According to r2SCAN with semicore states, a Ga atom (bonded to 4 O at 1.83 to 1.91 Å) in amorphous InGaZnO4 of low density (4.75 g/cm³) (defect-free, quenched sample 7) (remark: such values missed their lab check; a learned potential made the glass) has a quadrupole coupling C_Q of ⁷¹Ga of 19.6 MHz.